Simulation summary

| compound | symmetry | method | workfunction [eV] |
|---|---|---|---|
| (10-10) Mn2AlC surface | P6_3/mmc, hexagonal | DFT (PBEsol) | 4.48 |